Calculated properties

formula, space group, functional, off-diagonal share of the lattice thermal conductivity at 300 K from r2SCAN Boltzmann transport [%], max-to-min anisotropy ratio of the phonon thermal conductivity at 300 K from r²SCAN BTE calculations, "lattice contribution to the thermal conductivity along the least conducting axis at 300 K, calculated by solving the BTE with the r²SCAN functional [W m-1 K-1]", "⟨Γ/ω⟩ (phonon BTE, r2SCAN, 300 K) [%]", "lattice thermal conductivity (κxx + κyy + κzz)/3 at 300 K (r2SCAN, BTE) [W m-1 K-1]"
ordered AuIn0.5Ga0.5Te2, I-4, Boltzmann equation in r2SCAN, 3.02, 3.24, 0.90, 2.68, 2.23